First-principles data

PBE predicts that ZnTlAlO4 (zinc thallium aluminum oxide) (No. 160) has a polycrystalline shear modulus in the Voigt-Reuss-Hill approximation of 50.17 GPa, an E_VRH of 135.3 GPa, a second-order elastic constant C11 of 207.5 GPa, a second-order elastic constant C12 of 111.9 GPa and a second-order elastic constant C13 of 114.2 GPa.

MACE-MPA-0 (machine-learned potential) gives Hf8O13 (hafnium oxide) (No. 148) a minimum optical phonon frequency ω_min at the Γ point (imaginary modes negative) of -91.80 1/cm.